clean RuAl(110), surface Ru atom (bonded to 6 Al and 4 Ru, and to Br of the adsorbate; 0.1 Å above the adsorbate-free surface's top heavy atom; one of 5 alike) beside reacted TiBr4 (split into Br3Ti (on Al and Ru) and Br (on Ru)), surface coverage 1.00 nm⁻² by r2SCAN ΔSCF on r2SCAN+rVV10 geometries (remark: its lab check passed, but had no case like this; its calibration, in a metal, may not carry over; other products may be lower) -> Ru 3d5/2 core-level binding energy (CLBE, Fermi-level reference, aligned to one measured peak) 278.70 eV
clean Ru(0001), surface Ru atom (bonded to H and 9 Ru, and to Si of the adsorbate; 0.1 Å above the adsorbate-free surface's top heavy atom; one of 2 alike) beside the adsorbed product of the step SiH3(NiPr2) → SiH3* + NiPr2*, surface coverage 0.99 nm⁻² by PBEsol ΔSCF on r2SCAN+rVV10 geometries (remark: its lab check passed, but had no case like this; the product may have lower forms) -> Ru 3d5/2 core-level binding energy (CLBE, Fermi-level reference, aligned to one measured peak) 279.80 eV, ruthenium 3d5/2 core-electron binding energy shift (ΔCEBE) from the same level in the substrate -0.20 eV